Simulation summary

When the reaction Hf(cyclo[C(CH2)CHCHCHCH])(CH3O)(MeCp)(CH3)* → Hf(CH3O)(MeCp)(CH3)* + cyclo[C(CH2)CHCHCHCH]* on Si-terminated HfSi(210) (axes b < c < a) is calculated with RPBE//rev-vdW-DF2 (remark: an adsorbate's ring lies on the surface, and has nearly left its metal), the activation energy from the adsorbed reactant is 0.58 eV.
When the Ru(acac)3* → Ru(CH3C(O)CHC(CH2)O)(acac)2* + H* step on ruthenium (10-15) bearing 10.6 adsorbed B atoms per nm² (1.69 nm² cell, acac: acetylacetonate) is calculated with r2SCAN+rVV10//rev-vdW-DF2 (remark: the same calculation in rev-vdW-DF2 missed its lab check on clean surfaces' barriers; the surface itself rearranges; the program warned about an electronic state; the search may have missed a lower arrangement of the layer), the activation energy from the adsorbed reactant is 0.44 eV.